DFT results

Crystal  Symmetry  Case  Functional  Result
TiMoC  P3m1, no. 156  -  PBEsol  lattice constant a 2.988 Å; lattice constant c 4.777 Å; density 7.008 g/cm³; mean distance to the nearest neighbour 2.101 Å; shortest distance between two atoms 2.097 Å
RuCuAl2  Cmme  Co substituting for Cu, 1 in 8  PBEsol  lattice constant a 5.065 Å; lattice constant b 8.105 Å; lattice constant c 5.104 Å; mean distance from the doped site to its 12 nearest neighbours 2.644 Å; change in volume per atom -0.278 %